DFT results

InAl₅P₃Sb₃ (P3m1, #156), neutral antimony monovacancy (V_Sb) (site 1 of 3), 48 atoms per supercell, pure elements as reference by PET-OMat-S (machine-learned potential) => formation energy E_f 0.83 eV
Cd₂OTe (I-42d, #122), neutral cadmium monovacancy (V_Cd), 32 atoms per supercell, pure elements as reference by DFT (PBEsol) => formation energy E_f 1.90 eV
In₈PAs₆Sb (Fmm2, #42), neutral indium monovacancy (V_In) (next to 4 As), 32 atoms per supercell, pure elements as reference by DFT (PBEsol) (remark: doubtful) => formation energy E_f 3.04 eV
MgScNO (P4/mmm), neutral Mg vacancy, 32-atom cell, from the pure elements by r2SCAN meta-GGA => formation energy E_f 6.08 eV
HfAgZn (P-62m, #189), neutral silver on the hafnium site (Ag_Hf), 27 atoms per supercell, pure elements as reference by DFT (PBEsol) => formation energy E_f 0.88 eV
ordered Sn₀.₈Ge₀.₂Te (C2/m, #12), neutral tin monovacancy (V_Sn) (site 2 of 2), 30 atoms per supercell, pure elements as reference by HSE06 hybrid DFT (remark: doubtful: it includes the strain energy of another functional's geometry) => formation energy E_f 0.54 eV
ordered Ba₀.₈Sr₀.₂Te (R-3m, #166), neutral fluorine interstitial defect (Fᵢ), 30 atoms per supercell, pure elements as reference by r2SCAN+SOC (remark: doubtful: it includes the strain energy of another functional's geometry) => formation energy E_f -3.09 eV
Ti₅Ta₃C₄ (Cm, #8), neutral carbon monovacancy (V_C) (next to 1 Ta and 5 Ti), 24 atoms per supercell, pure elements as reference by r2SCAN meta-GGA => formation energy E_f 2.98 eV
YCu₆Ga₆ (C2/m, #12), neutral copper monovacancy (V_Cu) (site 2 of 2), 26 atoms per supercell, pure elements as reference by HSE06 hybrid DFT (remark: doubtful: it includes the strain energy of another functional's geometry) => formation energy E_f 0.92 eV
Ga₅Al₃N₆As₂ (P3m1, #156), neutral arsenic monovacancy (V_As) (next to 4 Ga), 48 atoms per supercell, pure elements as reference by DFT-LDA (remark: doubtful: it includes the strain energy of another functional's geometry) => formation energy E_f -1.82 eV
half-Heusler NbIrGe (F-43m), neutral Li interstitial, 24-atom cell, from the pure elements by OFR2 (remark: doubtful: it includes the strain energy of another functional's geometry) => formation energy E_f 0.31 eV
Y₂PtAl (P4/mmm, #123), neutral yttrium on the aluminum site (Y_Al), 32 atoms per supercell, pure elements as reference by r2SCAN meta-GGA => formation energy E_f 1.65 eV
Pt₆Cu₅As (Immm, #71), neutral platinum on the copper site (Pt_Cu) (site 1 of 3), 36 atoms per supercell, pure elements as reference by r2SCAN meta-GGA => formation energy E_f 0.27 eV
Ga₆P₃As₂Sb (Pmm2, #25), neutral antimony on the phosphorus site (Sb_P) (site 2 of 3), 24 atoms per supercell, pure elements as reference by vdW-DF3-opt1 (remark: doubtful: it includes the strain energy of another functional's geometry) => formation energy E_f 0.75 eV
NbW2S3Se3 (P3m1), neutral W vacancy (site 2 of 2), 36-atom cell, from the pure elements by HSE06 hybrid DFT (remark: doubtful: it includes the strain energy of another functional's geometry) => formation energy E_f 5.88 eV
Sc3SiC (Pm-3m), neutral C vacancy, 35-atom cell, from the pure elements by DFT (PBEsol) => formation energy E_f 2.38 eV
LaPtSb (P6₃mc, #186), neutral lanthanum monovacancy (V_La), 24 atoms per supercell, pure elements as reference by PET-MAD-S 1.6 (machine-learned potential) => formation energy E_f 4.19 eV
La₁₄YAl (P4/mmm, #123), neutral lanthanum monovacancy (V_La) (site 1 of 5), 32 atoms per supercell, pure elements as reference by rev-vdW-DF2 (remark: doubtful: it includes the strain energy of another functional's geometry) => formation energy E_f 1.75 eV
Y6CSe5 (C2/m), neutral Se vacancy (site 2 of 3), 36-atom cell, from the pure elements by r2SCAN meta-GGA => formation energy E_f 4.49 eV
Ti₄V₂C₃N₃ (P3m1, #156), neutral carbon on the nitrogen site (C_N) (site 3 of 3), 48 atoms per supercell, pure elements as reference by HSE06 hybrid DFT (remark: doubtful: it includes the strain energy of another functional's geometry) => formation energy E_f 1.08 eV
BaOsBiO6 (P312), neutral F interstitial, 27-atom cell, from the pure elements by SevenNet-l3i5 (machine-learned potential) => formation energy E_f -2.17 eV
Ca5MnSe6 (C2/m), neutral Se interstitial, 36-atom cell, from the pure elements by r2SCAN+rVV10 (remark: doubtful: it includes the strain energy of another functional's geometry) => formation energy E_f 1.61 eV
MnFePt₂Ni₄ (Pmm2, #25), neutral nickel monovacancy (V_Ni) (site 4 of 4), 32 atoms per supercell, pure elements as reference by SevenNet-l3i5 (machine-learned potential) => formation energy E_f 1.33 eV
Ga₄B₃P₇ (Cm, #8), neutral phosphorus monovacancy (V_P) (site 6 of 7), 42 atoms per supercell, pure elements as reference by DFT (PBEsol) => formation energy E_f 2.68 eV
HgAl2SeTe3 (P1), neutral Se-on-Te antisite (site 1 of 3), 35-atom cell, from the pure elements by HSE06 hybrid DFT => formation energy E_f -0.48 eV
Sr₂AuZn₄Sn₃ (P-4m2, #115), neutral tin monovacancy (V_Sn) (4-fold site), 30 atoms per supercell, pure elements as reference by PET-OMat-S (machine-learned potential) => formation energy E_f 0.96 eV
Al7P6As (R3m), neutral As-on-Al antisite (site 4 of 7), 56-atom cell, from the pure elements by r2SCAN meta-GGA => formation energy E_f 3.05 eV
Ti₄WIn₃ (P4/mmm, #123), neutral tungsten monovacancy (V_W), 32 atoms per supercell, pure elements as reference by r2SCAN meta-GGA => formation energy E_f 1.92 eV
IrCoNi₄Al₆ (I4mm, #107), neutral cobalt on the nickel site (Co_Ni) (site 1 of 4), 24 atoms per supercell, pure elements as reference by r2SCAN meta-GGA => formation energy E_f 0.08 eV
Ga₅Al₂As₄Sb₃ (P1, #1), neutral antimony on the gallium site (Sb_Ga) (site 5 of 5), 42 atoms per supercell, pure elements as reference by DFT (PBEsol) => formation energy E_f 1.87 eV
RuIr₃O₈ (R-3, #148), neutral oxygen monovacancy (V_O) (next to 2 Ir and 1 Ru), 24 atoms per supercell, pure elements as reference by HSE06 hybrid DFT (remark: doubtful: it includes the strain energy of another functional's geometry) => formation energy E_f 3.47 eV
ordered In₀.₅Al₀.₅Se (R3m, #160), neutral selenium monovacancy (V_Se) (site 2 of 2), 28 atoms per supercell, pure elements as reference by r2SCAN meta-GGA => formation energy E_f 2.23 eV